DFT results

Manganese incorporated on the niobium sublattice in Ti₂NbRu₆Al₃ in P3̄m1 (1 in 4) was studied in HSEsol (remark: doubtful), where its total magnetization of the cell equals 2.277 μ_B.

Fe₂Pd₈Ag in C2/m was studied in DFT (PBEsol), where its bulk modulus equals 186 GPa.